Task: estimate the r2SCAN-D4/SMD//B3LYP-D4 result for Si–N bond cleavage by F⁻ in the silicon nitride cluster model Si(OH)<sub>3</sub>-NH<sub>2</sub> in aqueous solution (with 6 extra explicit water molecules and 1 M etchant, via an associative route) (remark: this method missed its lab check; ωB97M-V's Si-N barriers are far below those from measured etch rates).
Answer: effective activation Gibbs energy at 25 °C (maximum rise above the lowest preceding minimum, reactants included) 28.7 kJ/mol and base-10 logarithm of the per-bond Eyring rate in s⁻¹ at 25 °C and an etchant concentration of 1 mol L⁻¹ 7.8

Task: estimate the r2SCAN-D4/SMD//B3LYP-D4 result for the aqueous-phase attack of the H2F3⁻ ion that cleaves the Si–N bond of Si(OH)3-NHSi(OH)3 (a cluster representing silicon nitride) (3 extra explicit H2O, [etchant] = 1 M, associative alternative to the lowest pathway found) (remark: this method missed its lab check; ωB97M-V's Si-N barriers are far below those from measured etch rates).
Answer: effective activation Gibbs energy at 25 °C (maximum rise above the lowest preceding minimum, reactants included) 48.1 kJ/mol

Task: estimate the PBE0-D3(BJ)/SMD//B3LYP-D4 result for aqueous OH⁻ etching of the Si-O bond of Si(OH)<sub>3</sub>-OH (with 4 extra explicit water molecules and 1 M etchant, via an associative route) (remark: this method missed its lab check).
Answer: effective activation Gibbs energy at 25 °C (maximum rise above the lowest preceding minimum, reactants included) 54.1 kJ/mol and base-10 logarithm of the per-bond Eyring rate in s⁻¹ at 25 °C and an etchant concentration of 1 mol L⁻¹ 3.3

Task: estimate the PBE0-D3(BJ)/SMD//B3LYP-D4 result for the reaction of H<sub>3</sub>O⁺(aq) with the AlN model cluster Al(OH)<sub>2</sub>(H<sub>2</sub>O)-NH<sub>2</sub> that hydrolyzes the Al–N bond (3 additional explicit water molecules, 1 M etchant, hydrolysis) (remark: this method missed its lab check; the metal has fewer neighbors than in many solids, so may react far more easily than its film; the metal may hold too few waters; ωB97M-V's barriers on metals are below measured ones).
Answer: effective activation Gibbs energy at 25 °C (maximum rise above the lowest preceding minimum, reactants included) 37.1 kJ/mol and base-10 logarithm of the per-bond Eyring rate in s⁻¹ at 25 °C and an etchant concentration of 1 mol L⁻¹ 6.3

Q: What does LC-ωPBE-D3(BJ)/SMD//B3LYP-D4 give for the aqueous cleavage of the Si-O bond of Si(OH)3-OB(OH)3⁻ (a cluster model of borosilicate glass) by H3PO4 with H3O⁺ (3 additional explicit water molecules, 1 M preassociated etchant, associative pathway) (remark: this method missed its lab check)?
A: The effective activation Gibbs energy at 25 °C (maximum rise above the lowest preceding minimum, reactants included) is 58.3 kJ/mol and the per-bond log10 TST rate (rate in s⁻¹) for 1 M preassociated etchant at T = 25 °C is 2.6.

Q: What does LC-ωPBE-D3(BJ)/SMD//B3LYP-D4 give for the aqueous cleavage of the Si-C bond of Si(OH)F2-CH3 (a cluster model of a low-k organosilicate) by water (helped by NH3) (3 further explicit waters, etchant at 1 mol/L, associative path) (remark: this method missed its lab check)?
A: The effective activation Gibbs energy at 25 °C (maximum rise above the lowest preceding minimum, reactants included) is 146.7 kJ/mol and the base-10 logarithm of the per-bond Eyring rate in s⁻¹ at 25 °C and an etchant concentration of 1 mol L⁻¹ is -12.9.

Q: What does r2SCAN-D4/SMD//B3LYP-D4 give for the Ge–Ge bond-breaking reaction of N(CH<sub>3</sub>)<sub>4</sub>⁺/OH⁻ with GeH(OH)<sub>2</sub>-GeH<sub>3</sub>, a cluster model for germanium, in water (3 additional explicit water molecules, 1 M preassociated etchant, associative pathway) (remark: this method missed its lab check; ωB97M-V's barriers for Ge and SiGe are far above those from measured etch rates)?
A: The effective activation Gibbs energy at 25 °C (maximum rise above the lowest preceding minimum, reactants included) is 56.9 kJ/mol and the per-bond log10 TST rate (rate in s⁻¹) for 1 M preassociated etchant at T = 25 °C is 2.8.

Task: estimate the ωB97M-V/C-PCM//B3LYP-D4 result for Ge–Si oxidation by ClO⁻(aq) in SiGe modeled as the Ge(SiH<sub>3</sub>)<sub>2</sub>(OH)-SiH<sub>3</sub> cluster (3 additional explicit water molecules, 1 M etchant, single-step oxidation, alternative to the lowest pathway found) (remark: this method missed its lab check; only the oxidant's O transfer was searched, and its Cl transfer may be much faster; ωB97M-V's barriers for Ge and SiGe are far above those from measured etch rates).
Answer: effective activation Gibbs energy at 25 °C (maximum rise above the lowest preceding minimum, reactants included) 33.0 kJ/mol

Task: estimate the ωB97M-V/C-PCM//B3LYP-D4 result for the aqueous oxidation of the Ge-Si bond of Ge(OH)2-Si on an edge of a ten-atom cage cut from silicon and capped with H, as on a (100) face, with Si elsewhere (a cluster model of SiGe) by H2O2 (microsolvated by 3 additional H2O, c(etchant) = 1 mol/L, oxidation in multiple steps) (remark: this method missed its lab check; ωB97M-V's barriers for Ge and SiGe are far above those from measured etch rates).
Answer: effective activation Gibbs energy at 25 °C (maximum rise above the lowest preceding minimum, reactants included) 79.4 kJ/mol and base-10 logarithm of the per-bond Eyring rate in s⁻¹ at 25 °C and an etchant concentration of 1 mol L⁻¹ -1.1

Q: What does PBE0-D3(BJ)/SMD//B3LYP-D4 give for the aqueous cleavage of the Si-Si bond of Si(OH)3-SiH2CH3 (a cluster model of carbon-doped silicon) by water (pure water, 3 explicit water molecules added, via the associative pathway) (remark: this method missed its lab check)?
A: The effective activation Gibbs energy at 25 °C (maximum rise above the lowest preceding minimum, reactants included) is 120.2 kJ/mol and the common logarithm of the transition-state theory (TST) rate per bond per second in pure water at 25 °C is -8.3.

Q: What does LC-ωPBE-D3(BJ)/SMD//B3LYP-D4 give for the reaction SiH<sub>2</sub>(SiH<sub>3</sub>)-SiH<sub>3</sub> + HF<sub>2</sub>⁻ (Si-Si cleavage, aqueous, Si cluster model) (with 4 extra explicit water molecules and 1 M etchant, via an associative route) (remark: this method missed its lab check)?
A: The effective activation Gibbs energy at 25 °C (maximum rise above the lowest preceding minimum, reactants included) is 116.8 kJ/mol and the base-10 logarithm of the per-bond Eyring rate in s⁻¹ at 25 °C and an etchant concentration of 1 mol L⁻¹ is -7.7.

Q: What does ωB97M-V/SMD//B3LYP-D4 give for the cleavage of the Ge–O bond by H<sub>3</sub>PO<sub>4</sub> in water for the Ge(OH)<sub>3</sub>-OGe(OH)<sub>3</sub> cluster model of GeO<sub>2</sub> (with 3 extra explicit water molecules and 1 M etchant, via an associative route other than the lowest route identified) (remark: this method missed its lab check)?
A: The effective activation Gibbs energy at 25 °C (maximum rise above the lowest preceding minimum, reactants included) is 41.7 kJ/mol.

Q: What does ωB97M-V/SMD//B3LYP-D4 give for the aqueous oxidation of the Si-H bond of Si(CH3)3-H (a cluster model of hydrogen-rich SiC or SiCO) by HO2⁻ (3 further explicit waters, etchant at 1 mol/L, a second alternative to the lowest path found, multistep oxidation) (remark: this method missed its lab check)?
A: The effective activation Gibbs energy at 25 °C (maximum rise above the lowest preceding minimum, reactants included) is 113.0 kJ/mol.

Task: estimate the ωB97M-V/C-PCM//B3LYP-D4 result for the cleavage of the Ga–As bond by HF in water for the Ga(OH)<sub>2</sub>(H<sub>2</sub>O)-AsH<sub>2</sub> cluster model of GaAs (4 extra explicit H2O, [etchant] = 1 M, incoming ligand coordinates to the metal first) (remark: this method missed its lab check; the metal has fewer neighbors than in many solids, so may react far more easily than its film; the metal may hold too few waters; ωB97M-V's barriers on metals are below measured ones).
Answer: effective activation Gibbs energy at 25 °C (maximum rise above the lowest preceding minimum, reactants included) 91.4 kJ/mol and base-10 logarithm of the per-bond Eyring rate in s⁻¹ at 25 °C and an etchant concentration of 1 mol L⁻¹ -3.2

Task: estimate the LC-ωPBE-D3(BJ)/SMD//B3LYP-D4 result for the aqueous cleavage of the Si-O bond of Si(OH)3-OSi(CH3)3 (a cluster model of a silylated oxide or low-k film) by H3PO4 (3 further explicit waters, etchant at 1 mol/L, an alternative to the lowest path found, associative path) (remark: this method missed its lab check).
Answer: effective activation Gibbs energy at 25 °C (maximum rise above the lowest preceding minimum, reactants included) 74.7 kJ/mol

Q: What does PBE0-D3(BJ)/SMD//B3LYP-D4 give for acid attack by aqueous H<sub>3</sub>O⁺ on the silicon nitride model cluster Si(NH<sub>2</sub>)<sub>2</sub>(OH)-NHSiH<sub>3</sub> with hydrolysis of its Si–N bond (with 2 extra explicit water molecules and 1 M etchant, via an associative route other than the lowest route identified) (remark: this method missed its lab check; the vibrations don't confirm a saddle; ωB97M-V's Si-N barriers are far below those from measured etch rates)?
A: The effective activation Gibbs energy at 25 °C (maximum rise above the lowest preceding minimum, reactants included) is 69.7 kJ/mol.

Q: What does LC-ωPBE-D3(BJ)/SMD//B3LYP-D4 give for hydrolytic cleavage of the Si-O linkage of Si(CH<sub>2</sub>SiH<sub>3</sub>)(OH)<sub>2</sub>-OSiH<sub>3</sub> by water, assisted by H<sub>3</sub>PO<sub>4</sub>(aq) (cluster model, low-k film or silane monolayer) (with 3 extra explicit water molecules and 1 M etchant, via an associative route other than the lowest route identified) (remark: this method missed its lab check)?
A: The effective activation Gibbs energy at 25 °C (maximum rise above the lowest preceding minimum, reactants included) is 93.8 kJ/mol.

Q: What does ωB97M-V/C-PCM//B3LYP-D4 give for aqueous-phase scission of the titanium–oxygen bond in Ti(OH)<sub>3</sub>-OTi(OH)<sub>3</sub> (a molecular model for TiO<sub>2</sub>) by the OH⁻ ion (1 extra explicit H2O, 1 M etchant, hydrolysis) (remark: this method missed its lab check; the metal has fewer neighbors than in many solids, so may react far more easily than its film; the metal may hold too few waters; with so few waters the barrier may be far off; ωB97M-V's barriers on metals are below measured ones; forms with a further bridge, which can be much lower, were left out)?
A: The effective activation Gibbs energy at 25 °C (maximum rise above the lowest preceding minimum, reactants included) is 25.2 kJ/mol and the base-10 logarithm of the per-bond Eyring rate in s⁻¹ at 25 °C and an etchant concentration of 1 mol L⁻¹ is 8.4.

Task: estimate the r2SCAN-D4/SMD//B3LYP-D4 result for the aqueous cleavage of the Si-Si bond of SiHF2-SiH3 (a cluster model of silicon) by NH2O⁻ (3 further explicit waters, etchant at 1 mol/L, an alternative to the lowest path found, associative path) (remark: this method missed its lab check; rough, as a constrained structure stands in for a saddle).
Answer: effective activation Gibbs energy at 25 °C (maximum rise above the lowest preceding minimum, reactants included) 40.6 kJ/mol

Q: What does r2SCAN-D4/SMD//B3LYP-D4 give for the aqueous oxidation of the Si-Si bond of SiH2(OH)-SiH3 (a cluster model of silicon) by H2O2 with HF (3 further explicit waters, etchant at 1 mol/L, its parts already together, an alternative to the lowest path found, multistep oxidation) (remark: this method missed its lab check)?
A: The effective activation Gibbs energy at 25 °C (maximum rise above the lowest preceding minimum, reactants included) is 58.9 kJ/mol.

Task: estimate the ωB97M-V/C-PCM//B3LYP-D4 result for the aqueous cleavage of the Si-N bond of Si(OH)3-NHSiH3 (a cluster model of silicon nitride) by HF (no further explicit waters, etchant at 1 mol/L, associative path) (remark: this method missed its lab check; ωB97M-V's Si-N barriers are far below those from measured etch rates).
Answer: effective activation Gibbs energy at 25 °C (maximum rise above the lowest preceding minimum, reactants included) 53.7 kJ/mol and base-10 logarithm of the per-bond Eyring rate in s⁻¹ at 25 °C and an etchant concentration of 1 mol L⁻¹ 3.4

Task: estimate the PBE0-D3(BJ)/SMD//B3LYP-D4 result for the cleavage of the Si–N bond by H<sub>3</sub>PO<sub>4</sub> in water for the SiF<sub>3</sub>-NHCH<sub>3</sub> cluster model of SiCN (with 3 extra explicit water molecules and 1 M etchant, via an associative route other than the lowest route identified) (remark: this method missed its lab check; rough, as a constrained structure stands in for a saddle; ωB97M-V's Si-N barriers are far below those from measured etch rates).
Answer: effective activation Gibbs energy at 25 °C (maximum rise above the lowest preceding minimum, reactants included) 72.2 kJ/mol

Q: What does PBE0-D3(BJ)/SMD//B3LYP-D4 give for the aqueous oxidation of the Si-H bond of SiH(CH3)2-H (a cluster model of hydrogen-rich SiC or SiCO) by peracetic acid (oxidation by a one-step mechanism, 1 mol dm⁻³ etchant, 3 explicit water molecules added) (remark: this method missed its lab check; B3LYP-D4 and ωB97M-V disagree, so the saddle may be misplaced)?
A: The effective activation Gibbs energy at 25 °C (maximum rise above the lowest preceding minimum, reactants included) is 106.9 kJ/mol and the base-10 logarithm of the per-bond Eyring rate in s⁻¹ at 25 °C and an etchant concentration of 1 mol L⁻¹ is -5.9.

Q: What does ωB97M-V/C-PCM//B3LYP-D4 give for the wet-etch step in which aqueous F⁻ breaks the Si-O bond of the SiO<sub>2</sub> cluster model SiF<sub>3</sub>-OSiH<sub>3</sub> (1 further explicit water, [etchant] = 1 M, associative path, not the lowest found) (remark: this method missed its lab check; rough, as a constrained structure stands in for a saddle; with so few waters the barrier may be far off)?
A: The effective activation Gibbs energy at 25 °C (maximum rise above the lowest preceding minimum, reactants included) is 85.7 kJ/mol.

Q: What does PBE0-D3(BJ)/SMD//B3LYP-D4 give for the reaction Si(SiH<sub>3</sub>)F<sub>2</sub>-SiH<sub>3</sub> + OH⁻ (Si-Si cleavage, aqueous, Si cluster model) (with 4 extra explicit water molecules and 1 M etchant, via an associative route other than the lowest route identified) (remark: this method missed its lab check)?
A: The effective activation Gibbs energy at 25 °C (maximum rise above the lowest preceding minimum, reactants included) is 39.9 kJ/mol.

Task: estimate the ωB97M-V/SMD//B3LYP-D4 result for HF-induced splitting of GeH<sub>3</sub>-SiH<sub>3</sub> (SiGe model cluster) at its Ge–Si bond with H<sub>3</sub>O⁺ as co-reactant under aqueous conditions (3 further explicit waters, etchant at 1 mol/L, its parts already together, an alternative to the lowest path found, dissociative path) (remark: this method missed its lab check; rough, as a constrained structure stands in for a saddle; ωB97M-V's barriers for Ge and SiGe are far above those from measured etch rates).
Answer: effective activation Gibbs energy at 25 °C (maximum rise above the lowest preceding minimum, reactants included) 193.2 kJ/mol

Q: What does ωB97M-V/C-PCM//B3LYP-D4 give for the Zr–O bond-breaking step in the wet etching of ZrO<sub>2</sub> (modeled by the Zr(OH)<sub>3</sub>-OZr(OH)<sub>3</sub> cluster) by aqueous HO<sub>2</sub>⁻ with retention of the etchant's O–O bond (3 further explicit waters, etchant at 1 mol/L, a second alternative to the lowest path found, a path on which the metal first binds the new group) (remark: this method missed its lab check; the metal has fewer neighbors than in many solids, so may react far more easily than its film; the metal may hold too few waters; ωB97M-V's barriers on metals are below measured ones; forms with a further bridge, which can be much lower, were left out)?
A: The effective activation Gibbs energy at 25 °C (maximum rise above the lowest preceding minimum, reactants included) is 43.4 kJ/mol.

Task: estimate the ωB97M-V/SMD//B3LYP-D4 result for the aqueous cleavage of the Si-N bond of Si(SiH3)2(NH2)-NHSiH3 (a cluster model of silicon-rich nitride) by H3PO4 (3 further explicit waters, etchant at 1 mol/L, associative path) (remark: this method missed its lab check; rough, as its top isn't a saddle; ωB97M-V's Si-N barriers are far below those from measured etch rates).
Answer: effective activation Gibbs energy at 25 °C (maximum rise above the lowest preceding minimum, reactants included) 19.1 kJ/mol, base-10 logarithm of the per-bond Eyring rate in s⁻¹ at 25 °C and an etchant concentration of 1 mol L⁻¹ 9.5 and log k<sub>2</sub> (Eyring, per bond, k<sub>2</sub> in M⁻¹ s⁻¹, 25 °C, infinite dilution) 9.5

Q: What does LC-ωPBE-D3(BJ)/SMD//B3LYP-D4 give for the aqueous cleavage of the Si-N bond of SiF2-NH in the ring SiF2NH(SiH2NH)3 (a cluster model of silicon nitride) by water (3 further explicit waters, in pure water, associative path) (remark: this method missed its lab check; ωB97M-V's Si-N barriers are far below those from measured etch rates)?
A: The effective activation Gibbs energy at 25 °C (maximum rise above the lowest preceding minimum, reactants included) is 40.4 kJ/mol and the common logarithm of the transition-state theory (TST) rate per bond per second in pure water at 25 °C is 5.7.

Task: estimate the PBE0-D3(BJ)/SMD//B3LYP-D4 result for Ge-H scission in the germanium cluster model Ge(GeH<sub>3</sub>)<sub>3</sub>-H by H2O, assisted by NH<sub>3</sub>, in water (3 more waters included explicitly, 1 mol dm⁻³ etchant, proceeds directly with no adduct) (remark: this method missed its lab check; ωB97M-V's barriers for Ge and SiGe are far above those from measured etch rates).
Answer: effective activation Gibbs energy at 25 °C (maximum rise above the lowest preceding minimum, reactants included) 136.1 kJ/mol and base-10 logarithm of the per-bond Eyring rate in s⁻¹ at 25 °C and an etchant concentration of 1 mol L⁻¹ -11.1

Task: estimate the PBE0-D3(BJ)/SMD//B3LYP-D4 result for the aqueous cleavage of the Si-Ge bond of Si(GeH3)(OH)2-GeH3 (a cluster model of SiGe) by HF (1 further explicit water, etchant at 1 mol/L, associative path) (remark: this method missed its lab check; ωB97M-V's barriers for Ge and SiGe are far above those from measured etch rates).
Answer: effective activation Gibbs energy at 25 °C (maximum rise above the lowest preceding minimum, reactants included) 83.1 kJ/mol and base-10 logarithm of the per-bond Eyring rate in s⁻¹ at 25 °C and an etchant concentration of 1 mol L⁻¹ -1.8

Task: estimate the ωB97M-V/SMD//B3LYP-D4 result for the aqueous cleavage of the Ge-H bond of Ge(GeH3)3-H (a cluster model of germanium) by F⁻ with NH4⁺ (explicit solvation by 3 extra waters, 1 molar etchant in preassociated form, direct channel, not via an adduct) (remark: this method missed its lab check; ωB97M-V's barriers for Ge and SiGe are far above those from measured etch rates).
Answer: effective activation Gibbs energy at 25 °C (maximum rise above the lowest preceding minimum, reactants included) 150.1 kJ/mol and per-bond log10 TST rate (rate in s⁻¹) for 1 M preassociated etchant at T = 25 °C -13.5